Calculated properties

Formula	Symmetry	Case	Functional	Remark	Migration barrier for interstitial H in all three directions, by HSE06 [eV]
PrGaO₃	R-3c	ion: H, by: interstitial, directions: 3	HSE06 (on a learned potential's structures, which DFT didn't relax again where its forces were small, with any size correction from that potential's own relaxations, and in HSE06's lattice)	here with no correction for the supercell's size	0.45
cubic SrTiO₃	Pm-3m	ion: H, by: interstitial, directions: 3	a search for hops corrected in HSE06 (with a learned potential, which alone relaxed some or all structures)	-	0.33
TaMoO4	Cmmm	-	a search for hops corrected in HSE06 (with a learned potential, which alone relaxed some or all structures)	-	1.41
Sr₃AcMnFeTi₂O₁₂	I4₁/amd	ion: H, by: interstitial, directions: 3	a search for hops corrected in HSE06 (with a learned potential, which alone relaxed some or all structures)	-	0.34
Ba₄Sc₃TcO₁₂	Im-3m	ion: H, by: interstitial, directions: 3	a search for hops corrected in HSE06 (with a learned potential, which alone relaxed some or all structures)	-	0.19